Ga2Se5 (space group C2/m) was studied in HSE06+D3, where its calculated E_gap equals 1.8 eV.